Calculated properties

## cluster of 3 Al atoms on the bare InP(110) surface, most favorable stacked or standing-up configuration
r2SCAN+rVV10 results
minimum Al-Al interatomic distance in the cluster: 2.54 Å
distance to the nearest surface P atom: 2.42 Å
Bader charge transfer from the cluster to the support (positive when the cluster loses electrons): 1.64 e
cluster net spin magnetic moment from Hirshfeld analysis: 0.6 Bohr magnetons
E_adh (vs. isolated cluster at its as-adsorbed geometry, positive if bound): 3.67 eV

## Al_4 on O-terminated TiN(111), O filling every site of the next N layer, most favorable stacked or standing-up configuration
r2SCAN+rVV10 results
remark: an idealized termination
minimum Al-Al interatomic distance in the cluster: 2.60 Å
distance to the nearest surface O atom: 1.85 Å
Bader charge transfer from the cluster to the support (positive when the cluster loses electrons): 4.59 e
cluster net spin magnetic moment from Hirshfeld analysis: 0.7 Bohr magnetons
E_adh (vs. isolated cluster at its as-adsorbed geometry, positive if bound): 8.29 eV

## cluster of 5 Al atoms on the clean β-Mo₂N(001) surface, lowest-energy 2D structure, lying flat
GGA-PBEsol results
minimum Al-Al interatomic distance in the cluster: 2.93 Å
distance to the nearest surface N atom: 1.93 Å
Bader charge transfer from the cluster to the support (positive when the cluster loses electrons): 3.14 e
cluster net spin magnetic moment from Hirshfeld analysis: 0.0 Bohr magnetons
E_adh (vs. isolated cluster at its as-adsorbed geometry, positive if bound): 14.69 eV

## Al_6 cluster adsorbed on Ir(111), lowest-energy 2D structure, lying flat
r2SCAN+rVV10 results
minimum Al-Al interatomic distance in the cluster: 2.75 Å
distance to the nearest surface Ir atom: 2.45 Å
Bader charge transfer from the cluster to the support (positive when the cluster loses electrons): 8.13 e
cluster net spin magnetic moment from Hirshfeld analysis: 0.0 Bohr magnetons
E_adh (vs. isolated cluster at its as-adsorbed geometry, positive if bound): 19.11 eV